DFT results

vacant N site near the interface of Si3N4 on both polar faces of GaN, 1.2 Å from the Ga-face GaN (0001) interface (interface 1) into the amorphous Si3N4, bonded to 1 Ga + 2 Si by HISS (remark: one site in one model; shallow levels aren't counted) => thermodynamically stable charge state for EF at the GaN valence band maximum 3 e, most stable defect charge when the Fermi energy is at the bottom of the GaN conduction band -1 e
interstitial H near the interface of SiO2 on the polar faces of GaN, 0.1 Å into the amorphous SiO2 from interface 2, the N face, (000-1), of GaN against SiO2, bonded to 1 N at charge +1, bonded to 1 Si at charge -1 by TASK (remark: one site in one model; shallow levels aren't counted) => thermodynamically stable charge state for EF at the GaN valence band maximum 1 e, most stable defect charge when the Fermi energy is at the bottom of the GaN conduction band -1 e
H interstitial near the interface of fully strained Al0.5Ga0.5N on GaN(0001), 5.3 Å from interface 1 on the GaN side, Ga-polar GaN(0001)/Al0.5Ga0.5N, bound to 1 N in the +1 charge state and 3 Ga in the -1 state by hybrid DFT (HSE06) (remark: one site in one model; shallow levels aren't counted) => thermodynamically stable charge state for EF at the GaN valence band maximum 1 e, most stable defect charge when the Fermi energy is at the bottom of the GaN conduction band -1 e
an O vacancy near the interface of Al2O3 on GaN(0001), 0.8 Å into the amorphous Al2O3 from interface 1, the Ga face, (0001), of GaN against Al2O3, at a site bonded to 2 Al + 1 Ga by hybrid DFT (HSE06) (remark: one site in one model; shallow levels aren't counted; a lower structure may be missing) => thermodynamically stable charge state for EF at the GaN valence band maximum 2 e, most stable defect charge when the Fermi energy is at the bottom of the GaN conduction band 0.00 e